Computed values

| Compound | Case | Functional | B–N_LG distance (LG: leaving group) [Å] | B–O distance to the incoming group [Å] | Entering group–reaction centre–leaving group bond angle [deg] |
|---|---|---|---|---|---|
| first intermediate in the aqueous cleavage of the B-N bond of B(NH2)2-NHB(NH2)2 (a cluster model of boron nitride) by acid hydrolysis with H3O⁺ | 3 further explicit waters, etchant at 1 mol/L, associative path; at this point: adduct | B3LYP-D4/C-PCM | 1.492 | 1.583 | 112 |